DFT results

| Compound | System | Functional | Remark | Relaxation energy (charge +1, from the geometry of charge 0) [eV] | Huang Rhys factor (charge +1, from the geometry of charge 0) | Effective phonon energy (charge +1, along the +1/0 configuration coordinate) [meV] | Relaxation energy (charge 0, from the geometry of charge +1) [eV] | Huang Rhys factor (charge 0, from the geometry of charge +1) | Effective phonon energy (charge 0, along the +1/0 configuration coordinate) [meV] |
|---|---|---|---|---|---|---|---|---|---|
| Si | nearest-neighbor S_Si–In_Si pair, net spin 0 μB at charge +1 and 1 μB at charge 0 | hybrid DFT (HSE06) | such values missed their lab check | 0.05 | 2.7 | 18 | 0.04 | 2.5 | 17 |